HSE06 on r²SCAN+rVV10 geometries run on 2H-MoS2 (P63/mmc) with a substitutional O_S density of 7.7×10²⁰ cm⁻³ (2.08% of the S sublattice), bulk layered structure, periodically repeated neutral impurities, r2SCAN+rVV10 lattice of the pure host, spin-orbit coupling not included (remark: not checked against measurements) finished: cell volume times rms matrix element of the dopant potential between conduction states separated by 1.32 Å⁻¹ and lying 0.00 eV from the band edge = 42 eV Å³
TASK on r²SCAN geometries run on bulk InAs (F-43m) in which 3.12% of the indium sites are occupied by hafnium (impurity density 5.6×10²⁰ cm⁻³), neutral dopants in a periodic supercell, lattice constants fixed at the undoped r2SCAN+rVV10 values, without SOC (remark: not checked against measurements; dopant states pin the Fermi level, so the carrier count is an estimate) finished: cell volume times rms matrix element of the dopant potential between conduction states separated by 0.90 Å⁻¹ and lying 1.27 eV from the band edge = 130 eV Å³
TASK on r²SCAN geometries run on BAs:Te (F-43m, [Te] = 1.1×10²¹ cm⁻³, 3.12% of the As sublattice), periodically repeated neutral dopants, lattice constants fixed at the undoped r2SCAN values, no SOC (remark: not checked against measurements) finished: cell volume times rms matrix element of the dopant potential between conduction states separated by 0.66 Å⁻¹ and lying 0.01 eV from the band edge = 27 eV Å³
r2SCAN run on CdTe (F-43m) with I on 1.56% of the Te sites (2.3×10²⁰ cm⁻³), periodic array of neutral dopants, at the undoped r2SCAN+rVV10 lattice, no spin-orbit coupling (remark: not checked against measurements) finished: cell volume times rms matrix element of the dopant potential between conduction states separated by 0.42 Å⁻¹ and lying 0.82 eV from the band edge = 68 eV Å³
TASK on r²SCAN geometries run on MgZnO2 (Pmc21) with 6.25% of the Zn sites occupied by In (1.3×10²¹ cm⁻³), periodically doped ordered alloy, neutral impurities, r2SCAN cell parameters from before doping, excluding SOC (remark: not checked against measurements) finished: cell volume times rms matrix element of the dopant potential between conduction states separated by 0.74 Å⁻¹ and lying 1.26 eV from the band edge = 220 eV Å³
LAK on r²SCAN geometries run on InGaZnO4 (R3m) with Ge on 11.1% of the Zn sites (1.4×10²¹ cm⁻³), crystal with Ga and Zn in separate layers, periodic array of neutral dopants, at the undoped r2SCAN lattice, site symmetry m, no spin-orbit coupling (remark: not checked against measurements) finished: cell volume times rms matrix element of the dopant potential between conduction states separated by 0.73 Å⁻¹ and lying 1.51 eV from the band edge = 64 eV Å³
TASK on r²SCAN geometries run on O-doped 3C-SiC (F-43m) with 3.12% of the Si sites substituted (1.5×10²¹ cm⁻³), host at its undoped r2SCAN lattice constants, regularly spaced neutral dopants with local mm2 symmetry, without spin-orbit effects (remark: not checked against measurements) finished: cell volume times rms matrix element of the dopant potential between conduction states separated by 1.44 Å⁻¹ and lying 0.00 eV from the band edge = 30 eV Å³
TASK on r²SCAN geometries run on In2O3 (Ia-3) with Mo on 3.12% of the In sites (9.5×10²⁰ cm⁻³), periodic array of neutral dopants, site beside 6 O, at the undoped r2SCAN lattice, site symmetry -3, no spin-orbit coupling (remark: not checked against measurements; another form is close in energy, and other methods may prefer it) finished: cell volume times rms matrix element of the dopant potential between conduction states separated by 0.62 Å⁻¹ and lying 1.21 eV from the band edge = 65 eV Å³
HSE06 on r²SCAN+rVV10 geometries run on 2H-MoSe2 (P63/mmc) with a substitutional Te_Se density of 6.7×10²⁰ cm⁻³ (2.08% of the Se sublattice), bulk layered structure, periodically repeated neutral impurities, r2SCAN+rVV10 lattice of the pure host, spin-orbit coupling not included (remark: not checked against measurements) finished: cell volume times rms matrix element of the dopant potential between conduction states separated by 0.63 Å⁻¹ and lying 0.01 eV from the band edge = 6 eV Å³
TASK on r²SCAN geometries run on MgZnO2 (Pmc2₁) containing 6.6×10²⁰ cm⁻³ Zr dopants on Mg sites (Zr occupancy of 3.12% of the Mg sites), periodically doped ordered alloy, neutral impurities, r2SCAN cell parameters from before doping, excluding SOC (remark: not checked against measurements) finished: cell volume times rms matrix element of the dopant potential between conduction states separated by 0.56 Å⁻¹ and lying 0.78 eV from the band edge = 110 eV Å³
r²SCAN on r²SCAN+rVV10 geometries run on 2H-MoSe2 (P63/mmc) with a substitutional O_Se density of 3.2×10²⁰ cm⁻³ (1% of the Se sublattice), bulk layered structure, periodically repeated neutral impurities, r2SCAN+rVV10 lattice of the pure host, spin-orbit coupling not included (remark: not checked against measurements) finished: cell volume times rms matrix element of the dopant potential between conduction states separated by 0.76 Å⁻¹ and lying 0.00 eV from the band edge = 20 eV Å³
TASK on r²SCAN geometries run on Ge-doped In2O3 (Ia-3, 4.8×10²⁰ cm⁻³, 1.56% of In sites substituted), uncharged dopants in a regular array, each next to 6 oxygen atoms, r2SCAN lattice as before doping, point symmetry -3 at the dopant, SOC ignored (remark: not checked against measurements; another form is close in energy, and other methods may prefer it) finished: cell volume times rms matrix element of the dopant potential between conduction states separated by 0.54 Å⁻¹ and lying 0.99 eV from the band edge = 54 eV Å³